Computed values

We ran r2SCAN on a stack of monoclinic HfO2(001) between Ti3AlC(001) electrodes (interface-2) (remark: one small model of the interface) and found that its areal density of Al-Hf bonds from electrode to oxide is 2.3 per nm², its mean length of Al-Hf bonds from electrode to oxide is 3.01 Å, its areal density of Al-O bonds from electrode to oxide is 3.0 per nm², its mean length of Al-O bonds from electrode to oxide is 1.90 Å, its areal density of Ti-Hf bonds from electrode to oxide is 0.8 per nm² and its mean length of Ti-Hf bonds from electrode to oxide is 3.27 Å.